DFT results

[rev-vdW-DF2//r²SCAN+rVV10] a-SiO2 slab with 4.1 surface OH per nm², reaction O-[C8H11O2Si]* + HfCp(NMe2)3 → O-Hf(C5H5)(NMe2)2* + [C8H11O2Si]NMe2 (HfCp(NMe2)3 = (cyclopentadienyl)tris(dimethylamido)hafnium) at a full inhibitor layer of trimethoxy(phenyl)silane (bound by SiPh(OMe)3 + H* → SiC8H11O2* + CH4O; 2.1 per nm²), less one molecule per cell,, 1.45 nm² supercell (remark: not checked against measurements; one patch of a glass that a learned potential made; the reference layer relaxed to a lower form; the slab has a lower form): ΔE_rxn (separated reactants → adsorbed products) = 0.12 eV, ΔE, separated reactants → separated products = 0.03 eV
[r²SCAN+rVV10//rev-vdW-DF2] dissociation of adsorbed CH3F into adsorbed CH3 and F on Ir(111) (remark: not checked against measurements): ΔrE for separately adsorbed species = -0.51 eV
[optB88-vdW//rev-vdW-DF2] cyclo[BBB]* ring opening to BBB* over Mo(110) (remark: not checked against measurements): ΔrE for separately adsorbed species = -0.92 eV
[optB88-vdW//r²SCAN+rVV10] bare Ru(0001), reaction Ru(dmpd)2 → C14H21Ru* + H* (by C-H scission; Ru(dmpd)2 = bis(2,4-dimethylpentadienyl)ruthenium), 1.01 nm² cell (remark: not checked against measurements): E(adsorbed products) − E(separated reactants), with the surface annealed = -3.37 eV
[optB88-vdW//rev-vdW-DF2] reaction Co(CH3N(CH3)CH2CHN(CH3)CH3)Cl* → Co(CH3N(CH3)CH2CHN(CH3)CH3)* + Cl* on Co(0001) (remark: this method puts whole depositions too far uphill): ΔrE for separately adsorbed species = -0.19 eV
[r²SCAN+rVV10//rev-vdW-DF2] the reaction chd* → cyclo[CH2CHCHCHCHCH]* + H* on Si-terminated C49-TiSi2(021) (axes a < c < b), chd: 1,3-cyclohexadiene (remark: not checked against measurements; the surface itself rearranges): ΔrE for separately adsorbed species = -0.10 eV
[rev-vdW-DF2] the reaction Ti(N(CH3)2)3Cp(NH)* → Ti(N(CH3)2)2Cp(NH)* + N(CH3)2* on N/Ti-terminated TiN(100) (remark: this method puts whole depositions too far uphill): ΔrE for separately adsorbed species = -1.35 eV
[HSE06-D3(BJ)//r²SCAN+rVV10] a-MoO3 with 4.1 OH/nm² (Mo native oxide model), reaction O-H* + HfCl4 → O-HfCl3* + HCl at a full inhibitor layer of (dimethylamino)trimethylsilane (bound by SiMe3(NMe2) + H* → SiC3H9* + C2H7N; 2.7 per nm²), 1.46 nm² supercell (remark: not checked against measurements; a surface atom is drawn up, over an unknown barrier; one patch of a glass that a learned potential made): ΔE, separated reactants → separated products = 0.11 eV